Simulation summary

[LDA] NbZrN2 in I41/amd, no. 141: volume per atom = 11.0 Å³ per atom
[GLLB-SC] AlInGa2O6 in P-3m1, +1% biaxial strain in the (0001) plane: calculated electronic band gap = 4.27 eV